First-principles data

compound  system  method  remark  molecular adsorption energy (negative if bound) [eV]
bare Ru(0001) surface  (cyclopentadienyl)trimethoxohafnium adsorbed on a full inhibitor layer of acetylacetone (enol) (bound by Hacac → C5H7O2* + ½ H2; 2.5 per nm²), 1.57 nm² cell  r²SCAN+rVV10  not checked against measurements  -0.91
amorphous Si3N4 with 4.3 NH2 and 4.3 NH per nm²  bis(tert-butylimido)bis(dimethylamido)molybdenum adsorbed on a full inhibitor layer of acetic acid (bound by AcOH + NH2* → C2H3O2* + NH3; 4.3 per nm²), less one molecule per cell,, 1.16 nm² cell  ωB97M-V//r²SCAN+rVV10  not checked against measurements; one patch of a glass that a learned potential made; the slab has a lower form  -1.11
bare Cu(111) surface  HfCl4 adsorbed on a full inhibitor layer of methanesulfonic acid (bound by MeSO3H → CH3SO3* + ½ H2; 5.4 per nm²), 1.48 nm² cell  r²SCAN+rVV10  not checked against measurements; the reference layer relaxed to a lower form  -1.06
bare Mo(110) surface  tetrakis(dimethylamido)hafnium adsorbed on a full inhibitor layer of butanethiol (bound by BuSH → C4H9S* + ½ H2; 5.9 per nm²), 1.54 nm² cell  rev-vdW-DF2//r²SCAN+rVV10  not checked against measurements  -0.54
a-TiO$_{2}$ (4.1 OH/nm²)  MoO2Cl2 adsorbed on a full inhibitor layer of bis(dimethylamino)dimethylsilane (bound by SiMe2(NMe2)2 + H* → SiC4H12N* + C2H7N; 2.0 per nm²), 1.46 nm² cell  r²SCAN+rVV10  not checked against measurements; one patch of a glass that a learned potential made  -1.20
a-SiO$_{2}$ (4.1 OH/nm²)  FC6H4NH2 adsorbed, 1.45 nm² cell  ωB97M-V//r²SCAN+rVV10  not checked against measurements; one patch of a glass that a learned potential made; the slab has a lower form  -1.15
bare TiN(100)  MoCl5 adsorbed on a full inhibitor layer of CF3COOH (bound by CF3COOH → C2O2F3* + ½ H2; 5.6 per nm²), less one molecule per cell,, 1.78 nm² cell  r²SCAN+rVV10  not checked against measurements  -0.51
amorphous MoO$_{3}$ with 4.1 OH/nm² (model of the native oxide on Mo)  MoO2Cl2 adsorbed on a full inhibitor layer of butanethiol (bound by BuSH + OH* → C4H9S* + H2O; 4.1 per nm²), 1.46 nm² cell  HSE06-D3(BJ)//r²SCAN+rVV10  not checked against measurements; one patch of a glass that a learned potential made  -0.73
amorphous HfO2 with 6.7 OH per nm²  MoCl5 adsorbed on a full inhibitor layer of aniline (bound by aniline + OH* → C6H6N* + H2O; 4.2 per nm²), 1.19 nm² cell  optB88-vdW//r²SCAN+rVV10  not checked against measurements; one patch of a glass that a learned potential made; the adsorbed precursor is ionized, so this holds only at about one per cell  -0.99
Cu2O(100) with 5.6 bridging OH per nm² (a model of copper's native oxide)  tetraisopropoxohafnium adsorbed, 1.43 nm² cell  HSE06-D3(BJ)//r²SCAN+rVV10  not checked against measurements; crowded by its periodic images; includes a rearrangement of the surface  -1.74
a-Al$_{2}$O$_{3}$ (7.2 OH/nm²)  methanesulfonic acid adsorbed, 1.11 nm² cell  r²SCAN+rVV10  not checked against measurements; one patch of a glass that a learned potential made; the slab has a lower form  -1.47
4H-SiC(0001), with one H on each top Si atom  Mo(CO)6 adsorbed, 0.98 nm² cell  rev-vdW-DF2//r²SCAN+rVV10  not checked against measurements; on the hexagonally stacked one of this polytype's two terraces  -0.26
hydroxylated ZrO$_{2}$($\bar{1}$11) in the monoclinic phase, with 4.5 bridging OH/nm²  MoO2Cl2 adsorbed on a full inhibitor layer of ethanol (bound by EtOH + OH* → C2H5O* + H2O; 4.5 per nm²), 1.33 nm² cell  HSE06-D3(BJ)//r²SCAN+rVV10  not checked against measurements; includes a rearrangement of the surface  -2.08
pristine C54-TiSi$_{2}$(001)  (ethylcyclopentadienyl)(pyrrolyl)ruthenium adsorbed, 1.57 nm² cell  optB88-vdW//r²SCAN+rVV10  not checked against measurements; the adsorbed molecule has a nearly broken bond; the slab has a lower form  -4.32
bare NiSi(010), in the setting Pnma, whose b is the shortest axis  butanethiol adsorbed, 1.13 nm² cell  optB88-vdW//r²SCAN+rVV10  not checked against measurements; the slab has a lower form  -1.20
bare W(110) surface  MoOF4 adsorbed on a full inhibitor layer of butanethiol (bound by BuSH → C4H9* + S* + ½ H2; 2.7 per nm²), 1.48 nm² cell  rev-vdW-DF2//r²SCAN+rVV10  not checked against measurements; the inhibitors move aside, over an unknown barrier  -2.38